Simulation summary

A surface Y atom (bonded to 5 O, and to O of the adsorbate; 1.4 Å below the adsorbate-free surface's top heavy atom; one of 3 alike) beside reacted acetic acid (split into C2H3O2 (on Y) and H (on O)) on fluorinated bixbyite Y2O3(111) at a bridging F coverage of 3.1 nm⁻² (surface concentration Γ = 0.52 nm⁻²) was studied in HSE06 ΔSCF on r²SCAN+rVV10 geometries (remark: its lab check passed, but had no case like this; other products may be lower; less sure for a transition metal in a compound), where its Y 3d5/2 CLS relative to the substrate component equals 0.52 eV.